Formula & Case & Functional & Remark & Result \\
\hline
Hf0.5Zr0.5O2 in space group Pca2₁ (No. 29) & Hf16Zr16O64 SQS (one configuration), (001) film strained biaxially by -2%, collective polarization reversal, o-t-o path & r2SCAN meta-GGA & the same calculation in r2SCAN+rVV10 missed its lab check; real films switch at far lower fields & Ec,int from the path's maximum slope, forward direction 15.8 MV/cm; intrinsic coercive field for backward switching, from the steepest slope of the energy path 15.7 MV/cm \\
one P atom filling a single Ir vacancy 2.3 Å beneath the Al/Ir-terminated (110) facet of IrAl & phosphorus relaxes away from the ideal site & RPBE on rescaled rev-vdW-DF2 geometries & the same calculation in rev-vdW-DF2 missed its lab check on pure metals & substitution energy of P for Ir (P referenced to gas-phase PH3 minus 3/2 H2, Ir to solid Ir) 2.41 eV; ΔE_seg (this site minus the equivalent site at 4.4 Å depth) -0.91 eV \\